Calculated properties

otherwise clean GaN(10-10), with one Mg atom in the nearest like top site that isn't bonded to the site, reaction H* + H* → H2(g) (recombinative desorption) at two bonded surface atoms (Ga-H and N-H), 1.32 nm² cell / transition-state theory on RPBE//r2SCAN+rVV10 (remark: r2SCAN+rVV10 missed its lab check on barriers) / lg(k/s⁻¹) at 700 °C 2.3 / lg(k/s⁻¹) at 900 °C 4.2 / lg(k/s⁻¹) at 1100 °C 5.6